Simulation summary

[HSE06] tetragonal ZnIn2Te4 in I-42m: calculated minimum direct band gap = 1.45 eV [observed: ZnIn2Te4 (phase not stated): smallest direct gap 1.87 eV (300 K, unpolarized reflection)]
[rev-vdW-DF2] triclinic C4S4Cl2 in P1: density ρ = 2.07 g cm⁻³, E_compound − E_competing phases = 309 meV atom⁻¹